DFT results

| formula | symmetry | case | theory | remark | result | measured |
|---|---|---|---|---|---|---|
| ZnHgS₂ | #123 | - | DFT-PBE | - | theoretical density 7.097 g/cc; nearest-neighbor distance averaged over all atoms 2.656 angstrom; lattice constant a 3.813 angstrom; c-axis lattice parameter 5.312 angstrom; avg. NN distance at the Zn site (6 neighbors) 2.683 angstrom | - |
| GeO₂ | #56 | - | DFT-PBEsol | - | theoretical density 3.596 g/cc; nearest-neighbor distance averaged over all atoms 1.731 angstrom; lattice constant a 4.969 angstrom; b-axis length 8.761 angstrom; c-axis lattice parameter 8.879 angstrom; avg. NN distance at the Ge site (4 neighbors) 1.739 angstrom | GeO2 (amorphous, glass): density = 3.65 g/cm³ |
| PtPdGeSi | #8 | - | DFT-PBEsol | - | theoretical density 10.88 g/cc; nearest-neighbor distance averaged over all atoms 2.464 angstrom; lattice constant a 11.36 angstrom; b-axis length 7.139 angstrom; c-axis lattice parameter 8.297 angstrom; β (conventional cell) 133.1 degrees | - |
| Na₂MnFeF₆ | #12 | - | DFT-PBE | not the ground state | theoretical density 3.561 g/cc; nearest-neighbor distance averaged over all atoms 2.148 angstrom; lattice constant a 10.45 angstrom; b-axis length 3.178 angstrom; c-axis lattice parameter 7.606 angstrom; β (conventional cell) 90.46 degrees | - |
| cubic perovskite CsHgCl₃ | - | +1.5% uniaxial strain along [110] | DFT-PBE | - | theoretical density 4.613 g/cc; nearest-neighbor distance averaged over all atoms 2.920 angstrom; minimum first-shell distance around Hg 2.690 angstrom; maximum first-shell Hg–neighbour separation r_max 2.713 angstrom; mean transverse normal strain -0.493 % | - |
| Mg₆Zn₂AlN | #123 | - | DFT-PBE | - | theoretical density 2.436 g/cc; nearest-neighbor distance averaged over all atoms 2.455 angstrom; lattice constant a 4.845 angstrom; c-axis lattice parameter 9.226 angstrom; avg. NN distance at the Al site (6 neighbors) 2.482 angstrom | - |
| K₄SnP₂ | #166 | - | DFT-PBEsol | - | theoretical density 2.233 g/cc; nearest-neighbor distance averaged over all atoms 2.962 angstrom; lattice constant a 5.647 angstrom; c-axis lattice parameter 27.23 angstrom; avg. NN distance at the Sn site (2 neighbors) 2.489 angstrom | - |
| Sc₂AlY₃N₆ | #10 | - | DFT-r2SCAN | - | theoretical density 5.144 g/cc; nearest-neighbor distance averaged over all atoms 2.271 angstrom; lattice constant a 5.717 angstrom; b-axis length 3.283 angstrom; c-axis lattice parameter 8.045 angstrom; β (conventional cell) 90.53 degrees | - |
| WRu₂Al | #225 | - | DFT-PBE | - | theoretical density 11.93 g/cc; nearest-neighbor distance averaged over all atoms 2.653 angstrom; lattice constant a 6.126 angstrom; avg. NN distance at the Ru site (8 neighbors) 2.653 angstrom | - |
| AuAlSe₂ | #156 | - | DFT-PBE | - | theoretical density 5.950 g/cc; nearest-neighbor distance averaged over all atoms 2.478 angstrom; lattice constant a 4.239 angstrom; avg. NN distance at the Al site (4 neighbors) 2.559 angstrom | - |
| CoCuAl | #216 | - | DFT-PBEsol | - | theoretical density 6.069 g/cc; nearest-neighbor distance averaged over all atoms 2.368 angstrom; lattice constant a 5.469 angstrom; avg. NN distance at the Co site (4 neighbors) 2.368 angstrom | - |
| W₃SnC | #221 | - | DFT-PBEsol | - | theoretical density 15.43 g/cc; nearest-neighbor distance averaged over all atoms 2.267 angstrom; lattice constant a 4.187 angstrom; avg. NN distance at the W site (2 neighbors) 2.094 angstrom | - |
| LaY₄As₅ | #166 | - | DFT-PBE | - | theoretical density 5.619 g/cc; nearest-neighbor distance averaged over all atoms 2.940 angstrom; lattice constant a 4.172 angstrom; c-axis lattice parameter 51.12 angstrom; avg. NN distance at the As site (6 neighbors) 2.951 angstrom | - |
| Ga₃N₂Sb | #156 | - | DFT-PBEsol | - | theoretical density 6.157 g/cc; nearest-neighbor distance averaged over all atoms 2.079 angstrom; lattice constant a 3.163 angstrom; c-axis lattice parameter 22.35 angstrom; avg. NN distance at the Sb site (4 neighbors) 3.051 angstrom | - |
| SrCu₂PbSe₄ | #40 | - | DFT-PBE | - | theoretical density 5.881 g/cc; nearest-neighbor distance averaged over all atoms 2.583 angstrom; lattice constant a 11.41 angstrom; b-axis length 10.66 angstrom; c-axis lattice parameter 6.856 angstrom; avg. NN distance at the Pb site (4 neighbors) 2.810 angstrom | - |
| ZrSi₃C₃Sn | #156 | - | DFT-PBEsol | - | theoretical density 4.762 g/cc; nearest-neighbor distance averaged over all atoms 2.017 angstrom; lattice constant a 3.195 angstrom; c-axis lattice parameter 13.03 angstrom; avg. NN distance at the Zr site (4 neighbors) 2.796 angstrom | - |
| LiAsO₂ | #166 | - | DFT-PBE | - | theoretical density 4.352 g/cc; nearest-neighbor distance averaged over all atoms 2.209 angstrom; lattice constant a 3.148 angstrom; c-axis lattice parameter 15.19 angstrom; avg. NN distance at the As site (6 neighbors) 2.202 angstrom | - |
| Ga2GeSiO7 | Cm | - | DFT-PBE | - | theoretical density 4.627 g/cc; nearest-neighbor distance averaged over all atoms 1.729 angstrom; lattice constant a 6.587 angstrom; b-axis length 8.128 angstrom; c-axis lattice parameter 4.994 angstrom; β (conventional cell) 109.0 degrees | - |
| CsPbBrI2 perovskite | P4/mmm | - | DFT-r2SCAN | - | theoretical density 4.668 g/cc; nearest-neighbor distance averaged over all atoms 3.325 angstrom; lattice constant a 6.367 angstrom; c-axis lattice parameter 5.912 angstrom; avg. NN distance at the Pb site (6 neighbors) 3.108 angstrom | - |
| Mn₂PtPd₅ | #123 | - | DFT-r2SCAN | - | theoretical density 11.65 g/cc; nearest-neighbor distance averaged over all atoms 2.762 angstrom; lattice constant a 3.908 angstrom; c-axis lattice parameter 7.807 angstrom; avg. NN distance at the Pd site (12 neighbors) 2.763 angstrom | - |
| GaCBr | P-3m1 | - | rev-vdW-DF2 | - | theoretical density 5.197 g/cc; nearest-neighbor distance averaged over all atoms 2.077 angstrom; lattice constant a 3.422 angstrom; c-axis lattice parameter 10.19 angstrom; avg. NN distance at the Br site (3 neighbors) 2.688 angstrom | - |
| ZrTiSe₄ | #166 | - | DFT-r2SCAN | - | theoretical density 5.957 g/cc; nearest-neighbor distance averaged over all atoms 2.627 angstrom; lattice constant a 4.926 angstrom; c-axis lattice parameter 18.11 angstrom; avg. 1NN shell distance (Se site) 3.004 angstrom | - |
| RuAl | P-6m2 | - | DFT-PBE | - | theoretical density 7.530 g/cc; nearest-neighbor distance averaged over all atoms 2.567 angstrom; lattice constant a 2.891 angstrom; c-axis lattice parameter 3.901 angstrom; avg. NN distance at the Ru site (12 neighbors) 2.729 angstrom | RuAl (B2, Pm-3m): density = 7.95 g/cm³ |
| Al₇P₄As₃ | #160 | R3m order with 29% unlike pairs | DFT-PBE | - | theoretical density 2.902 g/cc; nearest-neighbor distance averaged over all atoms 2.407 angstrom; lattice constant a 3.960 angstrom; c-axis lattice parameter 67.92 angstrom | - |
| Hg₂Zn₃S₄Se | #160 | - | DFT-PBEsol | - | theoretical density 6.005 g/cc; nearest-neighbor distance averaged over all atoms 2.372 angstrom; lattice constant a 3.959 angstrom; c-axis lattice parameter 49.17 angstrom; avg. NN distance at the Hg site (4 neighbors) 2.528 angstrom | - |
| GaY3N4 | P-43m | - | DFT-PBE | - | theoretical density 4.901 g/cc; nearest-neighbor distance averaged over all atoms 2.140 angstrom; lattice constant a 5.104 angstrom; avg. NN distance at the Y site (4 neighbors) 2.262 angstrom | - |
| PbGe₂SnTe₅ | #156 | P3m1 order with 10% unlike pairs | rev-vdW-DF2 | - | theoretical density 6.777 g/cc; nearest-neighbor distance averaged over all atoms 2.975 angstrom; lattice constant a 4.266 angstrom; c-axis lattice parameter 34.48 angstrom | - |
| rock-salt YbSe | #225 | - | DFT-PBEsol | - | theoretical density 8.604 g/cc | - |
| Mg4SnSiO8 | F-43m | -1.6% biaxial strain in the (001) plane | DFT-PBEsol | - | theoretical density 4.307 g/cc; nearest-neighbor distance averaged over all atoms 1.864 angstrom; minimum first-shell distance around Si 1.693 angstrom; maximum first-shell Si–neighbour separation r_max 1.693 angstrom; out-of-plane strain normal to (001) 1.581 % | - |
| PbSi5C2Ge4 | Cm | - | DFT-r2SCAN | - | theoretical density 4.926 g/cc; nearest-neighbor distance averaged over all atoms 2.135 angstrom; lattice constant a 16.36 angstrom; b-axis length 3.736 angstrom; c-axis lattice parameter 7.512 angstrom; β (conventional cell) 103.4 degrees | - |
| YLuH₆O₆ | #174 | - | DFT-PBEsol | - | theoretical density 5.287 g/cc; nearest-neighbor distance averaged over all atoms 1.177 angstrom; lattice constant a 6.201 angstrom; c-axis lattice parameter 3.451 angstrom; avg. NN distance at the Lu site (6 neighbors) 2.354 angstrom | - |
| Si3N4 | P63/m | at 20 GPa, started as P63 | DFT-PBE | - | theoretical density 3.376 g/cc; nearest-neighbor distance averaged over all atoms 1.703 angstrom; closest interatomic contact involving silicon 1.701 angstrom | Si3N4 (β, P63/m) at ambient pressure: density = 3.2 g/cm³ (whisker) |